Q: What does r2SCAN give for Fe6C3N2 in R-3m (on the lattice of Al6C3N2)?
A: The transverse elastic wave velocity in the polycrystal is 2.932 km/s and the elastic Debye temperature θ_D is 436.1 K.

Task: estimate the r2SCAN result for Mn4N in Pm-3m, no. 221 (uniaxial ε_[111] = +1.6%, ε_⊥ = 0) (remark: doubtful).
Answer: strain energy 1.939 meV per atom and uniaxial normal stress (compression negative) 3.093 GPa

Task: estimate the SCAN result for C18H10F2N2 in P21/c, no. 14 (remark: doubtful).
Answer: harmonic average of the effective mass of holes over crystal directions 6.516 m_e

Q: What does MACE-MPA-0 (machine-learned potential) give for Ni3Pd in I4/mmm, no. 139 (remark: without LO-TO splitting)?
A: The ω_max(Γ) is 240 cm-1.

Task: estimate the PBEsol result for W2Mo4AlGa in P1, no. 1.
Answer: density of states within about 0.4 eV of the Fermi energy 0.431 states/eV per atom and energy relative to the Pmmm ordering -0.971 meV per atom

Q: What does LDA give for MgAl2Se4 in R-3m, no. 166?
A: The electron effective mass is 0.16 m_e.

Task: estimate the r²SCAN+rVV10 result for SnSeTe in P1, no. 1 (remark: doubtful: it includes the strain energy of another functional's geometry).
Answer: E_form -0.23 eV/atom

Q: What does PET-MAD-S 1.6 (machine-learned potential) give for Mg2Ag3PdAl4 in P1 (remark: doubtful)?
A: The V/N is 17.1 Å^3/atom.

Q: What does rev-vdW-DF2 give for Hf3Mn2Ag in P4/mmm, no. 123?
A: The density of states within about 0.2 eV of the Fermi energy is 0.760 states/eV per atom.

Q: What does SCAN0 give for CsInMo2O8 in P-3m1?
A: The calculated lowest direct bandgap is 6.928 eV.

Task: estimate the HSE12s result for Mn4Co3Ni in Amm2, no. 38 (remark: doubtful: a missing or small moment may come from starting with too little spin, or none).
Answer: density of states within about 0.2 eV of the Fermi energy 0.591 states/eV per atom

Q: What does PET-OMat-S (machine-learned potential) give for PdMn2B in Cmcm, no. 63 (remark: not the ground state; without LO-TO splitting)?
A: The ω_max(Γ) is 521 cm-1.

Q: What does DD-RSH-CAM give for Mg3Nb2O8 in C2/m?
A: The calculated lowest direct bandgap is 7.755 eV and the median optical excitation energy is 11.81 eV.

Q: What does HSE06 give for B4BiAsSb2 in Amm2, no. 38 (biaxial ε_∥ = -0.8%, (001) plane)?
A: The calculated band gap is 1.00 eV.

Task: estimate the MACE-MPA-0 (machine-learned potential) result for PbSnSe3 in P4/mbm, no. 127.
Answer: C11 43.04 GPa, C12 62.14 GPa, C13 26.37 GPa, C33 82.46 GPa and C44 16.88 GPa

Task: estimate the PBEsol result for Mg4Zn3O7 in R-3m, no. 166 (R-3m atomic arrangement with 14% mixed pairs).
Answer: V/N 9.5 Å^3/atom

Task: estimate the HSE06 result for SrGaAlS4 in P4/nbm, no. 125.
Answer: calculated lowest direct bandgap 4.082 eV and harmonic average of the effective mass of holes over crystal directions 0.862 m_e

Q: What does vdW-DF-C09 give for ordered Cd0.5Hg0.5Se in Fd-3m, no. 227?
A: The calculated band gap is 0.00 eV.

Task: estimate the r2SCAN result for Sc2S3 in Fddd, no. 70 (+1.6% uniaxial deformation along [001]) (remark: doubtful).
Answer: electron effective mass 0.49 m_e

Task: estimate the SevenNet-l3i5 (machine-learned potential) result for MgZrNi4 in F-43m, no. 216.
Answer: V/N 13.5 Å^3/atom

Q: What does LDA give for K3SbO4 in P-43n?
A: The electron effective mass is 0.46 m_e.

Task: estimate the LAK result for Ca2PdAu3In2 in P3m1, no. 156 (biaxial ε_∥ = +2%, (0001) plane).
Answer: calculated band gap 0.00 eV

Q: What does HSE06 give for In3GaP2As2 in Cmm2, no. 35?
A: The V/N is 25.6 Å^3/atom.

Q: What does r2SCAN give for Al4ZrTi2O12 in R-3, no. 148?
A: The electron effective mass is 2.75 m_e.

Task: estimate the PBEsol result for Sr2RhCoSi2 in P-4m2, no. 115 (biaxial ε_∥ = +1.2%, (001) plane).
Answer: V/N 23.0 Å^3/atom

Q: What does SCAN+rVV10 give for PdSn in P6/mmm (remark: doubtful: it includes the strain energy of another functional's geometry)?
A: The E_form is -0.40 eV/atom.

Q: What does r2SCAN give for Cs4KCuO2Te in P4/mmm (on the lattice of Cs4KCuO2Se)?
A: The mean nearest-neighbor separation is 2.638 angstrom and the mean bond length between the Te site and its 12 nearest neighbours is 3.952 angstrom.

Q: What does HSE06+D3(BJ) give for ordered TiS0.2Se1.8 in P3m1, no. 156 (in the Hf5SSe9 lattice)?
A: The calculated lowest direct bandgap is 0.791 eV.

Task: estimate the PET-OMAD-S (machine-learned potential) result for MgNbPt2 in P4/mmm, no. 123.
Answer: incompressibility 162 GPa

Task: estimate the MACE-MPA-0 (machine-learned potential) result for Ga5N2P2As in Imm2 (remark: without LO-TO splitting).
Answer: ω_max(Γ) 412 cm-1

Task: estimate the mBEEF result for TaGe in Cmmm, no. 65.
Answer: V/N 18.3 Å^3/atom

Q: What does r²SCAN+rVV10 give for AgCN in R3m, no. 160?
A: The electron effective mass is 0.57 m_e.